[PBEsol+SOC] ordered Sc0.5In0.5N [R3m, no. 160], -0.75% [0001] uniaxial strain: theoretical smallest valence-to-conduction band gap at the same k-point = 1.293 eV
[PET-OMAD-S (machine-learned potential)] CaPN [P21/m]: lowest optical phonon frequency at Γ (imaginary shown as negative) = 138.3 cm^-1
[SevenNet-l3i5 (machine-learned potential)] Ca3W2N6 [I4/mmm, no. 139]: average volume per atom = 14.0 Å³ per atom
[vdW-DF-cx] Ti3Sn [Pm-3m], -0.5% uniaxial strain along [111]: average volume per atom = 17.4 Å³ per atom